Calculated properties

formula & space group & system & theory & remark & isotropic component of the aluminum-27 hyperfine interaction [MHz] & b(²⁷Al) = (A$_{∥}$ − A$_{iso}$)/2 [MHz] \\
\hline
α-Al$_{2}$O$_{3}$ & R$\bar{3}$c & C$_{\mathrm{Al}}$ defect, charge +2, spin 1/2, about C1 symmetry, nucleus: Al with 5 O at 1.80 to 1.93 Å, 1.88 Å from the atom with the most spin & hybrid DFT (HSE06) & the isotropic part lacks core polarization & -19.1 & 1.08 \\
wurtzite AlN & P6$_{3}$mc & V$_{\mathrm{Al}}$–V$_{\mathrm{N}}$ pair, charge +1, spin 1/2, about C1 symmetry, nucleus: Al with 4 N at 1.87 to 1.89 Å, 1.88 Å from the atom with the most spin & hybrid DFT (HSE06) & the isotropic part lacks core polarization & -25.6 & 1.74 \\